DFT results

[r²SCAN+rVV10] hydroxylated α-cristobalite SiO2(101) (single silanols, 4.9 OH/nm²), surface O atom (bonded to Si, and to Hf of the adsorbate; 0.4 Å below the adsorbate-free surface's top heavy atom) beside the adsorbed product of the step O-Hf(NEtMe)3* + H2O2 → O-Hf(NEtMe)2(OOH)* + HNEtMe (earlier: Hf(NEtMe)4 binds at O-H and loses NEtMe as HNEtMe), coverage 0.61 × 10¹⁴ cm⁻² (remark: the product may have lower forms): oxygen–silicon bond length = 1.59 Å, O–Hf(ads) bond length = 1.99 Å